Simulation summary

We ran r²SCAN on the inclusion of four cubically stacked layers on (0001) in InN (P63mc) (both faces together) (remark: not checked against measurements) and found that its fault energy per unit area is 168 mJ/m² and its unrelaxed fault energy is 172 mJ/m². When the intrinsic I1 fault on the (0001) plane in zinc(II) oxide (P63mc, No. 186) (under 3% compressive strain along the plane's normal, counting the work against that constant stress) is calculated with LDA on r2SCAN geometries (remark: not checked against measurements), the fault energy per unit area is 32.0 mJ/m². We ran LDA on r2SCAN geometries on the (10-12) coherent twin boundary in hafnium (P63/mmc, No. 194) (remark: not checked against measurements) and found that its fault energy per unit area is 395 mJ/m². When the (0001) intrinsic stacking fault with ...ABABCACA... stacking in aluminum nitride (P63mc, No. 186) is calculated with HSE06 on r2SCAN geometries, the fault energy per unit area is 233 mJ/m². We ran PBEsol on r2SCAN geometries on the (110) APB in silicon carbide (F-43m, No. 216) (after sliding sideways from the ideal structure, under 3% compressive strain along the plane's normal, counting the work against that constant stress) (remark: not checked against measurements) and found that its fault energy per unit area is 2140 mJ/m². We ran PBEsol on r2SCAN geometries on the I2 stacking fault on (0001) in Sc (P63/mmc) (remark: not checked against measurements) and found that its fault energy per unit area is 168 mJ/m². We ran r²SCAN on the intrinsic SF on (111) in gallium antimonide (F-43m, No. 216) (under 3% tensile strain along the plane's normal, counting the work against that constant stress) (remark: not checked against measurements) and found that its fault energy per unit area is 39.2 mJ/m². We ran LDA on r2SCAN geometries on the coherent twin on (111) whose composition plane is a cation layer in scandium mononitride (Fm-3m, No. 225) (remark: not checked against measurements) and found that its fault energy per unit area is 890 mJ/m². When the (110) APB in ruthenium aluminide (Pm-3m, No. 221) (with a shift of 1/2[1-11], after sliding sideways from the ideal structure, under 2% tensile biaxial strain in the plane) is calculated with RPBE on r2SCAN geometries (remark: the same calculation in r2SCAN missed its lab check), the fault energy per unit area is 589 mJ/m². We ran HSE06 on r2SCAN geometries on the (111) CTB centred on an anion layer in lead(II) telluride (Fm-3m, No. 225) (remark: not checked against measurements) and found that its fault energy per unit area is 69.5 mJ/m². When the intrinsic SF on (111) in gallium(III) arsenide (F-43m, No. 216) (with 10×10²⁰ free holes per cm³) is calculated with LDA on r2SCAN geometries (remark: not checked against measurements), the fault energy per unit area is 49.2 mJ/m². When the (111)-plane intrinsic stacking fault in a random Zn0.833Be0.167Se solid solution with the zinc blende structure (without segregation) is calculated with r²SCAN (remark: this method missed its lab check), the fault energy is 21.0 mJ/m².